Simulation summary

At the r2SCAN+rVV10 level, K3RaBr4 (No. 194) shows an electrons per atom (filled shells, K 3p) of 5.8, a band centre from the Fermi level (filled shells, K 3p) of -16.37 eV, an electrons per atom (filled shells, Br 4p) of 5.8 and a band centre from the Fermi level (filled shells, Br 4p) of -5.57 eV.
At the r²SCAN level, Sc4MgPd2Ag (R-3m) shows a shear modulus of 26.5 GPa, a Young's modulus of 72.4 GPa, a Poisson ratio of 0.37, a density of 5.62 g/cm³, a hydrostatic bulk modulus of 91.1 GPa and a universal anisotropy index of 0.06.
At the r²SCAN level, Ca3Zn2Ge4 (No. 12) (remark: metallic, and in good metals electrons carry most of the heat) shows a bulk over shear modulus of 1.46, a longitudinal sound speed of 4.90 km/s, a transverse sound speed of 2.93 km/s, a mean sound speed of 3.25 km/s, a Debye temperature of 349 K and a minimum lattice thermal conductivity of 0.78 W/(m K).
According to r²SCAN, ZrRuIr2 (No. 123) has a mean interband ε2 from 800 to 2500 nm of 45.
At the r²SCAN level, RbCN3O6 (P21/c) shows an electrons per atom (filled shells, Rb 4p) of 6.0, a band centre from the valence band top (filled shells, Rb 4p) of -8.47 eV, an electrons per atom (filled shells, C 2p) of 1.9, a band centre from the valence band top (filled shells, C 2p) of -2.61 eV, an electrons per atom (filled shells, N 2p) of 1.8 and a band centre from the valence band top (filled shells, N 2p) of -7.52 eV.
At the r²SCAN level, CaMgS2 (No. 123) shows an electron density of states mass of 0.36 m_e, an effective density of conduction states at 300 K of 5.4e+18 per cm³, a distance to the next conduction band of 0.61 eV, a hole mass of 0.97 m_e, a hole density of states mass of 1.6 m_e and an effective density of valence states at 300 K of 5.3e+19 per cm³.
At the r²SCAN level, La2ScAl (No. 99) shows a mean Bader basin volume (La) of 32.7 Å³, a mean Bader basin volume (Sc) of 17.9 Å³ and a mean Bader basin volume (Al) of 31.8 Å³.
According to r²SCAN, FeRh2Pd (No. 166) has a volume of 13.9 Å³ per atom.
At the r²SCAN level, ScMgZn3 (No. 63) shows a volume of 17.4 Å³ per atom.
At the r²SCAN level, CsNbO(P2O7) (No. 14) shows a calculated band gap of 3.98 eV.
According to r²SCAN, NiPdGa (No. 62) has an interband ε2 (3 eV) of 11 and an interband ε2 (5 eV) of 7.1.
At the r²SCAN level, WMn2Pt9 (No. 123) shows a log moment slope with log volume of 0.29 and a hydrostatic bulk modulus of 244 GPa.
At the r²SCAN level, La4NiZn (No. 216) shows an absorption of a small sphere in water (400 to 700 nm) of 17 μm²/μm³ and an absorption of a small sphere in water (700 to 1350 nm) of 3.2 μm²/μm³.
According to r²SCAN, Ca2Rh2InSn3 (No. 8) has an absorption of a small sphere in water (400 to 700 nm) of 19 μm²/μm³ and an absorption of a small sphere in water (700 to 1350 nm) of 7.7 μm²/μm³.
According to r²SCAN, Hf2ZrN (No. 65) has a volume of 17.6 Å³ per atom.
According to r²SCAN, La2ZnSn (No. 123) has a field gradient Vzz (La) of 6.55 ×10²¹ V/m², a field gradient's asymmetry (La) of 0.35, a quadrupole coupling size (La) of 32.6 MHz, a highest NQR line (La) of 6.91 MHz, a field gradient Vzz (Zn) of -2.74 ×10²¹ V/m² and a field gradient's asymmetry (Zn) of 0.00.
At the r²SCAN level, Ni4Be3Si (R-3m) shows a formation energy of -0.48 eV per atom.
According to HSE06, PdCl5 (P-1) has a sizes of the largest moments within atomic spheres (Pd) of 0.54 μB and a sizes of the largest moments within atomic spheres (Cl) of 0.14 μB.
According to r²SCAN, Ag2Ga2GeO6 (No. 12) has a bulk over shear modulus of 3.35, a longitudinal sound speed of 5.27 km/s, a transverse sound speed of 2.44 km/s, a mean sound speed of 2.74 km/s, a Debye temperature of 351 K and a minimum lattice thermal conductivity of 1.0 W/(m K).
At the r2SCAN shifted to the HSE06 gap level, NaAmNb4O12 (No. 139) shows a refractive index at long wavelengths of 2.18, an electronic permittivity of 4.75, a refractive index at 589 nm of 2.27, a birefringence at long wavelengths of 0.021, a birefringence at 589 nm of 0.006 and an onset of direct absorption at 1 per μm of 2.53 eV.
At the r²SCAN level, Ac(OH)S (No. 156) shows an electrons per atom (filled shells, H 1s) of 0.3, a band centre from the valence band top (filled shells, H 1s) of -6.50 eV, an electrons per atom (filled shells, S 3p) of 4.7 and a band centre from the valence band top (filled shells, S 3p) of -1.02 eV.
According to r²SCAN, Ir2WAl (No. 123) has a reflectance (450 nm) of 57 %, a reflectance (550 nm) of 57 %, a reflectance (633 nm) of 51 % and a reflectance (650 nm) of 50 %.
At the r2SCAN+rVV10 level, Fr3BrF2 (No. 71) shows a calculated least direct gap of 4.46 eV, a calculated band gap with spin-orbit coupling of 4.26 eV and a calculated least direct gap with spin-orbit coupling of 4.28 eV.
According to r2SCAN+rVV10 shifted to the HSE06 gap, C17H13ClFNO3 (No. 2) has an onset of direct absorption at 1 per μm of 3.14 eV, a calculated onset above band gap of 0.25 eV, an onset of direct absorption at 10 per μm of 4.18 eV, a direct absorption at 589 nm of 0.00 per μm and an efficiency of an ideal solar cell 0.5 μm thick by direct absorption of 1.9 %.